{"compound": "In3Ga3N4As2", "space_group": "P3m1", "method": "PBEsol", "lattice constant a [Å]": 3.562, "cell length c [Å]": 18.42, "ρ_calc [g cm⁻³]": 6.234, "mean nearest-neighbour distance [Å]": 2.154}
{"compound": "ordered Sn0.125Si0.375Ge0.5", "space_group": "I-42m", "system": "shear strain of +2.4% between the [001] and [110] directions", "method": "PBEsol", "remark": "without LO-TO splitting", "highest optical phonon frequency at Γ [cm⁻¹]": 402}